DFT results

When cubic Ga-Sn-Bi compound GaSnBi2 [Fm-3m] is calculated with LDA (remark: doubtful), the average vF is 9.964 10⁵ m/s.
We ran PBEsol+SOC on tetragonal In2AsP [P4/mmm] (remark: doubtful) and found that its average vF is 6.586 10⁵ m/s.
When rhombohedral strontium cobalt germanide (Sr2CoGe) [R3m] (uniaxial strain ε = -2% along [0001]) is calculated with PBEsol (remark: doubtful), the average vF is 2.560 10⁵ m/s.
We ran AM05 on orthorhombic AgSbTe2 (silver antimony telluride) [Cmmm] (remark: doubtful) and found that its average vF is 7.991 10⁵ m/s.
We ran PBEsol on Ni2MnGa [I4/mmm] (at 5 GPa) and found that its average vF is 4.198 10⁵ m/s, its largest on-site spin moment is 3.154 μB, its magnetocrystalline anisotropy energy E_MCA (positive favors an easy axis) is -0.117 meV atom⁻¹, its uniaxial magnetocrystalline anisotropy constant Ku (positive for easy axis) is -1.656 MJ/m³ and its orbital magnetic moment of the most magnetic element is 0.024 μB. Measurements on Ni2MnGa (martensite) at ambient pressure find a magnetic anisotropy constant of 0.117 MJ/m³ (single crystal, uniaxial constant Ku, martensite phase). Measurements on Ni2MnGa (phase not stated) at ambient pressure find an ordered moment of 2.8 μB (for Mn, 100 K, polarised neutron diffraction).
We ran HSE06 on hcp Rh [P63/mmc] (remark: doubtful) and found that its average vF is 6.292 10⁵ m/s.
We ran LDA (VWN)+SOC on tetragonal Nb-Ni-Al compound NbNi2Al [P4/mmm] (remark: doubtful) and found that its average vF is 4.400 10⁵ m/s.
When WCo2Ni [P4/mmm] (+1.2% uniaxial strain along [001]) is calculated with PBEsol, the average vF is 2.399 10⁵ m/s, the E_strained − E_unstrained is 1.376 meV atom⁻¹ and the σ (uniaxial, tension positive) is 3.298 GPa.
When cubic WO2 (tungsten dioxide) [Fm-3m] is calculated with r²SCAN+D3(BJ), the average vF is 1.994 10⁵ m/s.
We ran PBEsol on W3Al [P4/mmm] (remark: doubtful) and found that its average vF is 3.635 10⁵ m/s.
When Au2CuZn [P4/mmm] is calculated with r2SCAN (remark: doubtful), the average vF is 12.17 10⁵ m/s.
When hcp Sn [P63/mmc] is calculated with AM05 (remark: doubtful), the average vF is 12.56 10⁵ m/s.
When B2 MnPd [Pm-3m] (-3% (111) biaxial strain, out-of-plane dimension fixed) is calculated with WC (remark: not the ground state; doubtful), the average vF is 4.699 10⁵ m/s.
We ran r2SCAN on γ-CuTi-type TiAg (uniaxial strain ∥ [110]: +1.6%, transverse dimensions constant) (remark: doubtful) and found that its average vF is 4.213 10⁵ m/s.
We ran BEEF-vdW on CaZn [Cmcm] (+1.2% shear strain between [100] and [010]) (remark: doubtful) and found that its average vF is 4.444 10⁵ m/s.
When AgAuNiSn [P3m1] (at 10 GPa) is calculated with WC (remark: doubtful), the average vF is 5.997 10⁵ m/s.
When hexagonal HfN (hafnium mononitride) [P63/mmc] (uniaxial strain ∥ [0001]: -2.25%, transverse dimensions constant) is calculated with r2SCAN (remark: doubtful), the average vF is 5.218 10⁵ m/s.
We ran LDA (VWN) on cubic Pt-Cu compound PtCu3 [Pm-3m] (uniaxial strain ε = +3% along [110]) (remark: doubtful) and found that its average vF is 5.282 10⁵ m/s.
When cubic Ru-Ni compound RuNi3 [Pm-3m] is calculated with OFR2 (remark: doubtful), the average vF is 2.461 10⁵ m/s.
When L12 FePd3 (at 2.5 GPa) is calculated with PBEsol (remark: doubtful), the average vF is 2.744 10⁵ m/s.
We ran PBEsol on Sc3Cu [Pm-3m] and found that its average vF is 1.325 10⁵ m/s.
When HgTe [P63/mmc] (at 0.5 GPa) is calculated with optB86b-vdW (remark: doubtful), the average vF is 3.221 10⁵ m/s.
We ran PBEsol on orthorhombic Au-Cu compound AuCu3 [Pmm2] (remark: doubtful) and found that its average vF is 8.586 10⁵ m/s.
When rhombohedral Sr-Pd-In compound SrPd2In [R-3m] is calculated with r2SCAN (remark: doubtful), the average vF is 7.050 10⁵ m/s.
We ran r²SCAN+rVV10 on orthorhombic lead mercury telluride (PbHgTe2) [Amm2] (remark: doubtful) and found that its average vF is 4.620 10⁵ m/s.
When α-Ta2C [P-3m1] (+1.5% biaxial strain in the (11-20) plane) is calculated with vdW-DF-C09 (remark: doubtful), the average vF is 3.861 10⁵ m/s.
When delta-niobium mononitride (at 1.5 GPa) is calculated with PBEsol, the average vF is 9.051 10⁵ m/s and the H − H(P63/mmc) is -22.25 meV atom⁻¹.
We ran OFR2 on hexagonal gold tin antimonide (Au2SnSb) [P-6m2] (remark: doubtful) and found that its average vF is 8.157 10⁵ m/s.
When TiSi [P4/mmm] (on the lattice of TiAl) is calculated with rev-vdW-DF2, the average vF is 4.425 10⁵ m/s, the second-order elastic constant C11 is 179.1 GPa, the second-order elastic constant C12 is 9.85 GPa, the second-order elastic constant C13 is 53.75 GPa, the second-order elastic constant C33 is 154.4 GPa and the second-order elastic constant C44 is 33.07 GPa.
We ran AM05 on tetragonal Ti-Au compound TiAu2 [I4/mmm] (biaxial ε∥ = -1.5%, (110) plane) and found that its average vF is 1.607 10⁵ m/s.
We ran HSE06 on YbPd2Pt [P4/mmm] (+0.8% biaxial strain in the (001) plane) and found that its average vF is 2.375 10⁵ m/s, its E_strained − E_unstrained is 0.828 meV atom⁻¹ and its mean in-plane stress (negative in compression) is 0.976 GPa.
We ran r2SCAN on rhombohedral Ba-Sr-Ir-Mg compound BaSrIrMg [R3m] (biaxial ε∥ = +1.2%, (0001) plane) (remark: doubtful) and found that its average vF is 3.543 10⁵ m/s.